Computed values

At the PBEsol on r²SCAN+rVV10 geometries level, the Pt(111)/wz-Al₀.₆₇Sc₀.₃₃N(0001)/Pt(111) heterostructure under short-circuit conditions (8 cation planes thick, ordered alloy with zigzag chains of the rarer cation, fcc Pt strained to fit the film, abrupt single-domain model, with Ga in place of all the outermost cations at its top interface, at the bottom electrode) (remark: the same calculation in r2SCAN+rVV10 missed its lab check; includes any change in the interface's bonding) shows a change in the electron barrier on polarization switching (pointing away from the electrode minus toward it) of -0.41 eV.
At the spin-polarized r²SCAN+rVV10 on geometries relaxed without spin level, a zero-bias junction of FE Hf₀.₅Zr₀.₅O₂(001) (Pca2_1) with Ti-terminated TiN(111) on both sides (8 cation planes thick, ordered alloy, rock-salt TiN strained to fit the film, abrupt single-domain model, polarization counted from cubic fluorite, with W in place of all the outermost cations and 1 O added for each outermost cation at its top interface, at the top electrode) (remark: the same calculation in r2SCAN+rVV10 missed its lab check; sensitive to spin; includes any change in the interface's bonding) shows a change in the electron barrier on polarization switching (pointing away from the electrode minus toward it) of -0.11 eV.